First-principles data

Crystal; Case; Method; Result
gaseous HfCl3Br; -; PBE0-D3(BJ); "permanent electric dipole moment 0.15 D; energy of the highest-lying occupied molecular orbital -9.20 eV; calculated HOMO–LUMO gap 7.06 eV; zero-point vibrational energy 11.5 kJ/mol; S°_298 389 J/(mol K); ω of the strongest IR band (harmonic) 394 cm⁻¹"
gaseous Si(NMe2)2(OiPr); name: bis(dimethylamido)(isopropoxo)silicon; ωB97M-V without VV10//ωB97X-D3(BJ); permanent electric dipole moment 0.83 D
Be–P pair (neutral atoms, isolated); lowest state found, a positive value means P is the positive end of the dipole; scalar-relativistic r2SCAN; "electric dipole moment at an internuclear distance of 0.07 Å 3.69 D; electric dipole moment at an internuclear distance of 0.1 Å 4.85 D; electric dipole moment at an internuclear distance of 0.125 Å 4.98 D; electric dipole moment at an internuclear distance of 0.15 Å 4.30 D; electric dipole moment at an internuclear distance of 0.2 Å -1.52 D; electric dipole moment at an internuclear distance of 0.25 Å -0.45 D"
Ti–Pd pair (neutral atoms, isolated); lowest state found, a positive value means Pd is the positive end of the dipole; scalar-relativistic r2SCAN; "electric dipole moment at an internuclear distance of 0.6 Å -3.83 D; electric dipole moment at an internuclear distance of 0.7 Å -2.75 D; electric dipole moment at an internuclear distance of 0.8 Å -2.77 D; electric dipole moment at an internuclear distance of 0.9 Å -3.20 D; electric dipole moment at an internuclear distance of 1 Å -3.57 D; electric dipole moment at an internuclear distance of 1.1 Å -3.55 D"
gaseous Cu3(C5HF6N2)3 (C5HF6N2 has SMILES FC(F)(F)c1cc(C(F)(F)F)[n-]n1); from the crystal with space group P-1, 2 formula units per primitive cell; rev-vdW-DF2; "dipole moment magnitude 0.05 D; lowest vibrational frequency in the harmonic approximation 8 cm⁻¹; mean Cu–N bond distance 1.848 Å"
gaseous Hf(NMe2)3(OiPr); -; PBE0-D3(BJ); "permanent electric dipole moment 0.59 D; energy of the highest-lying occupied molecular orbital -5.83 eV; calculated HOMO–LUMO gap 5.54 eV; zero-point vibrational energy 896.0 kJ/mol; S°_298 661 J/(mol K); ω of the strongest IR band (harmonic) 2963 cm⁻¹"
I–Au pair (neutral atoms, isolated); lowest state found, a positive value means Au is the positive end of the dipole; scalar-relativistic r2SCAN; "electric dipole moment at an internuclear distance of 0.9 Å -1.98 D; electric dipole moment at an internuclear distance of 1 Å -1.87 D; electric dipole moment at an internuclear distance of 1.1 Å -1.37 D; electric dipole moment at an internuclear distance of 1.2 Å -0.31 D; electric dipole moment at an internuclear distance of 1.3 Å 0.54 D; electric dipole moment at an internuclear distance of 1.4 Å 1.12 D"
gaseous ZnCl(Me-amd); Me-amd: N,N'-dimethylacetamidinato; PBE0-D3(BJ); "permanent electric dipole moment 5.52 D; energy of the highest-lying occupied molecular orbital -6.21 eV; calculated HOMO–LUMO gap 5.71 eV; zero-point vibrational energy 347.0 kJ/mol; S°_298 442 J/(mol K); ω of the strongest IR band (harmonic) 1592 cm⁻¹"
an isolated pair of neutral F and Al atoms; lowest electronic state found, positive if the Al end is positive; scalar-relativistic r2SCAN; "electric dipole moment at an internuclear distance of 0.8 Å 0.42 D; electric dipole moment at an internuclear distance of 0.9 Å -0.88 D; electric dipole moment at an internuclear distance of 1 Å -0.95 D; electric dipole moment at an internuclear distance of 1.1 Å -0.81 D; electric dipole moment at an internuclear distance of 1.2 Å -0.58 D; electric dipole moment at an internuclear distance of 1.3 Å -0.27 D"
Na–Mg pair (neutral atoms, isolated); lowest state found, a positive value means Mg is the positive end of the dipole; scalar-relativistic r2SCAN; "electric dipole moment at an internuclear distance of 0.35 Å -1.03 D; electric dipole moment at an internuclear distance of 0.4 Å -1.12 D; electric dipole moment at an internuclear distance of 0.45 Å -1.17 D; electric dipole moment at an internuclear distance of 0.5 Å -1.19 D; electric dipole moment at an internuclear distance of 0.6 Å 0.12 D; electric dipole moment at an internuclear distance of 0.7 Å 0.08 D"
gaseous PCl2(NHtBu); name: (tert-butylamino)dichlorophosphine; ωB97M-V without VV10//ωB97X-D3(BJ); permanent electric dipole moment 3.43 D
gaseous Hf(SiCl2I)I3; -; ωB97X-D3(BJ); magnitude of the dipole moment 1.17 D
gaseous Hf(N(SiH3)2)Cl3; -; ωB97X-D3(BJ); magnitude of the dipole moment 2.63 D
gaseous MoF5(SH); -; PBE0-D3(BJ); "permanent electric dipole moment 2.16 D; energy of the highest-lying occupied molecular orbital -9.07 eV; calculated HOMO–LUMO gap 4.01 eV; zero-point vibrational energy 58.3 kJ/mol; S°_298 389 J/(mol K); ω of the strongest IR band (harmonic) 722 cm⁻¹"
gaseous Sn(Me)Cl3; from the crystal with space group Pna21; rev-vdW-DF2; "dipole moment magnitude 3.44 D; lowest vibrational frequency in the harmonic approximation 64 cm⁻¹; mean Sn–Cl bond distance 2.336 Å; mean Sn–C bond distance 2.139 Å"
H–S pair (neutral atoms, isolated); lowest state found, a positive value means S is the positive end of the dipole; scalar-relativistic r2SCAN; "electric dipole moment at an internuclear distance of 0.6 Å -0.70 D; electric dipole moment at an internuclear distance of 0.7 Å -0.74 D; electric dipole moment at an internuclear distance of 0.8 Å -0.76 D; electric dipole moment at an internuclear distance of 0.9 Å -0.76 D; electric dipole moment at an internuclear distance of 1 Å -0.77 D; electric dipole moment at an internuclear distance of 1.1 Å -0.78 D"
gaseous RuF2(CO)4; name: tetracarbonyldifluororuthenium; ωB97M-V without VV10//ωB97X-D3(BJ); permanent electric dipole moment 5.31 D
gaseous Hf(OSiH2OSiH2OH)I3; -; ωB97X-D3(BJ); magnitude of the dipole moment 4.80 D
an isolated pair of neutral Ar and Ba atoms; lowest electronic state found, positive if the Ba end is positive; scalar-relativistic r2SCAN; "electric dipole moment at an internuclear distance of 0.25 Å 2.01 D; electric dipole moment at an internuclear distance of 0.3 Å 0.89 D; electric dipole moment at an internuclear distance of 0.35 Å 0.49 D; electric dipole moment at an internuclear distance of 0.4 Å -2.39 D; electric dipole moment at an internuclear distance of 0.45 Å -4.93 D; electric dipole moment at an internuclear distance of 0.5 Å -5.37 D"
gaseous VCl3Br; -; PBE0-D3(BJ); "permanent electric dipole moment 0.25 D; energy of the highest-lying occupied molecular orbital -7.98 eV; calculated HOMO–LUMO gap 3.20 eV; zero-point vibrational energy 13.8 kJ/mol; S°_298 385 J/(mol K); ω of the strongest IR band (harmonic) 487 cm⁻¹"
gaseous GeMe(OMe); name: methoxo(methyl)germanium; ωB97M-V without VV10//ωB97X-D3(BJ); permanent electric dipole moment 0.58 D
gaseous Be(NH2)2; -; PBE0-D3(BJ); "permanent electric dipole moment 0.00 D; energy of the highest-lying occupied molecular orbital -7.10 eV; calculated HOMO–LUMO gap 6.68 eV; zero-point vibrational energy 137.3 kJ/mol; S°_298 265 J/(mol K); ω of the strongest IR band (harmonic) 380 cm⁻¹"
O–Ca pair (neutral atoms, isolated); lowest state found, a positive value means Ca is the positive end of the dipole; scalar-relativistic r2SCAN; "electric dipole moment at an internuclear distance of 0.1 Å 2.61 D; electric dipole moment at an internuclear distance of 0.125 Å 5.10 D; electric dipole moment at an internuclear distance of 0.15 Å 4.89 D; electric dipole moment at an internuclear distance of 0.2 Å 4.48 D; electric dipole moment at an internuclear distance of 0.25 Å 3.91 D; electric dipole moment at an internuclear distance of 0.3 Å 2.85 D"
gaseous TaCl2(OiPr)3; -; PBE0-D3(BJ); "permanent electric dipole moment 1.78 D; energy of the highest-lying occupied molecular orbital -8.17 eV; calculated HOMO–LUMO gap 6.73 eV; zero-point vibrational energy 780.6 kJ/mol; S°_298 661 J/(mol K); ω of the strongest IR band (harmonic) 1047 cm⁻¹"